When the (11-20) surface of RbPb2AsBr2 (P-6m2) (6.4 Å film) is calculated with DFT-r2SCAN, the valence band maximum below the vacuum level is 4.62 eV.

When a 2D form of Sn2ZrSeS5 is calculated with DFT-r2SCAN (remark: doubtful), the valence band maximum below the vacuum level is 6.73 eV.

When a (110)-oriented B1 MgSe surface (11.7 Å film) is calculated with DFT-HSE06, the valence band maximum below the vacuum level is 5.57 eV.

When a (11-20)-oriented rhombohedral ordered PbS0.5Se0.5 surface (R-3m) (8.6 Å film) is calculated with HSE06@PBE, the valence band maximum below the vacuum level is 5.12 eV.

We ran DFT-PBEsol on a (001)-oriented Si surface (8.2 Å film, hydrogen-capped) and found that its valence band maximum below the vacuum level is 5.13 eV.

We ran DFT (LDA) on a 2D form of hexagonal WSeTe (P63mc) (1 layer) (remark: doubtful) and found that its valence band maximum below the vacuum level is 5.57 eV.

We ran PBE+D3(BJ) on the (100) surface of In2GaP3 (I-4m2) (6.1 Å film) and found that its valence band maximum below the vacuum level is 5.20 eV.

Measurements on CsCl (Pm-3m) find an ionisation energy of 7.71 eV (photoelectric threshold). We ran MS2 on a (110)-oriented beta-CsCl surface (7.3 Å film) and found that its valence band maximum below the vacuum level is 5.53 eV.

We ran DFT (LDA) on a sheet of InS (P63/mmc) (3 layers) and found that its valence band maximum below the vacuum level is 6.16 eV.

We ran r2SCAN+D4 on a (11-20)-oriented rhombohedral AlLaO3 surface (R-3c) (10.7 Å film) and found that its valence band maximum below the vacuum level is 6.45 eV.

We ran PBE+D3(BJ) on a 2D form of rhombohedral BiSbSeTe2 (R3m) (1 layer) (remark: doubtful) and found that its valence band maximum below the vacuum level is 5.08 eV.

We ran DFT-r2SCAN on a (110)-oriented cubic AlP surface (7.7 Å film) and found that its valence band maximum below the vacuum level is 6.06 eV.